{"compound": "P on Cl's site in free-standing monolayer BiOCl", "method": "DFT-HSE06", "remark": "the same atoms are lower as another defect; such sites, shapes and spins missed their lab check", "net magnetic moment from spin at q = -1 [Bohr magnetons]": 1, "nearest-neighbour P–Bi distance in charge state -1 [Å]": 2.84, "q_Bader(P), charge state -1 [e]": -0.76, "net magnetic moment from spin at q = -2 [Bohr magnetons]": 0.0, "nearest-neighbour P–Bi distance in charge state -2 [Å]": 2.79, "q_Bader(P), charge state -2 [e]": -1.01}
{"compound": "interstitial O near the interface of Al2O3 on cation-terminated In0.5Ga0.5As(001)", "system": "6.0 Å into the In0.5Ga0.5As from interface 2, the lower cation-terminated (001) face of In0.5Ga0.5As against Al2O3, bonded to 1 As + 1 Ga + 1 In at charge +2, bonded to 2 Ga + 2 In at charge -2", "method": "DFT-HSE06", "remark": "one site in one model", "net spin polarization N↑ − N↓ in charge state 0 [Bohr magnetons]": 0.00, "d(O–As), shortest bond of the O atom, q = 0 [Å]": 1.751, "IAO charge on the oxygen atom (q = 0) [e]": -0.82}
{"compound": "interstitial H near the interfaces of the Si(001)/SiO2/ZrO2 stack", "system": "at 0.4 Å from interface 2 into a-ZrO2 (first SiO2/a-ZrO2 interface), q = +1: bonded to 1 O, q = -1: bonded to 2 Zr", "method": "DFT-HSE06", "remark": "one site in one model; its depth differs with its charge", "net spin polarization N↑ − N↓ in charge state -1 [Bohr magnetons]": 0.00, "d(H–Zr), shortest bond of the H atom, q = -1 [Å]": 1.905, "IAO charge on the hydrogen atom (q = -1) [e]": -0.21}
{"compound": "V_N carrying 2 extra H atoms near the Al2O3/GaN(0001) heterointerface", "system": "Ga-face GaN(0001)/Al2O3, interface no. 1, 1.5 Å on the GaN side", "method": "DFT-HSE06", "remark": "one site in one model; the passivant doesn't stay bonded at the defect; the defect moves or rebonds away from this site; its depth differs with its charge", "net spin polarization N↑ − N↓ in charge state +5 [Bohr magnetons]": 0.00}
{"compound": "Sn-substitutional Re in freestanding ML 1T-SnS2", "method": "DFT-HSE06", "remark": "such sites, shapes and spins missed their lab check", "net magnetic moment from spin at q = +2 [Bohr magnetons]": 1, "nearest-neighbour Re–S distance in charge state +2 [Å]": 2.11, "q_Bader(Re), charge state +2 [e]": 1.51, "net magnetic moment from spin at q = +1 [Bohr magnetons]": 2, "nearest-neighbour Re–S distance in charge state +1 [Å]": 2.28, "q_Bader(Re), charge state +1 [e]": 1.50}
{"compound": "W on Hf's site near the interface of amorphous HfO2 on monolayer WSe2", "system": "5.9 Å into the amorphous HfO2 from interface 1, at a site bonded to 7 O", "method": "HSE06+D3(BJ)", "remark": "one site in one model", "net spin polarization N↑ − N↓ in charge state +2 [Bohr magnetons]": 0.00, "d(W–O), shortest bond of the W atom, q = +2 [Å]": 1.863, "IAO charge on the tungsten atom (q = +2) [e]": 2.06}
{"compound": "H interstitial near the amorphous La2O3/amorphous SiO2 interface", "system": "at a depth of 3.1 Å in amorphous La2O3 from interface 1, bonded to 1 La + 1 O for q = +1 and to 3 La for q = -1", "method": "DFT-HSE06", "remark": "one site in one model; the H stays a proton, with its electrons on the stack's own atoms", "net spin polarization N↑ − N↓ in charge state 0 [Bohr magnetons]": 1, "d(H–O), shortest bond of the H atom, q = 0 [Å]": 0.982, "IAO charge on the hydrogen atom (q = 0) [e]": 0.29, "max. Hirshfeld spin per atom (La, q = 0) [Bohr magnetons]": 0.22}
{"compound": "substitutional C on the Se sublattice next to an adjacent V_Se in the same Se sublayer of unsupported monolayer 2H-MoSe2", "method": "DFT-HSE06", "remark": "such sites, shapes and spins missed their lab check", "net magnetic moment from spin at q = -1 [Bohr magnetons]": 1, "nearest-neighbour C–Mo distance in charge state -1 [Å]": 1.97, "q_Bader(C), charge state -1 [e]": -0.98, "nearest-neighbour C–Mo distance in charge state -2 [Å]": 1.92, "q_Bader(C), charge state -2 [e]": -1.03}